Computed values

- K2CdSbH(1 0 0) (P21/m), 7.1 Å thin film: HSEsol EA 1.0 eV
- Na2CdSTe (P3m1), (11-20) surface, 9.1 Å film: DFT-LDA (remark: doubtful: it includes the strain energy of another functional's geometry) surface energy γ 0.4 J m⁻²
- In2AuCoSb2 (R-3m): PBEsol+DMFT largest paramagnetic-state d-shell local moment at long times 0.161 μB, maximum equal-time d-shell moment 1.358 μB, quasiparticle mass renormalization 1.194
- Ge2Si5C(0 1 0) (Cm), 9.2 Å thin film: r2SCAN+D3(BJ)+SOC IP 4.9 eV
- ordered Ba0.5Sr0.5Zn (P4/mmm), neutral H interstitial, 32-atom cell, chemical potentials of the pure elements: BEEF-vdW (remark: doubtful: it includes the strain energy of another functional's geometry) formation energy -0.1 eV
- Zr5Ru (C2/m): r2SCAN meta-GGA lattice parameter a 11.00 Å, lattice constant b 3.322 Å, c-axis length 7.399 Å, ρ 7.266 g/cm^3, average distance from each atom to its closest neighbor 2.861 Å, β angle of the conventional unit cell 109.6 deg
- Pb6Cd2SeTe7 (Pm), neutral Cd-on-Pb antisite (site 6 of 6), 32-atom cell: r2SCAN+SOC calculated largest spacing between adjacent energy levels near the Fermi level 0.565 eV, calculated highest occupied to lowest unoccupied eigenvalue gap 0.565 eV
- ThN, (001) surface slab, t ≈ 13 Å, outermost Th atoms replaced with Ti: HISS work function Φ 3.3 eV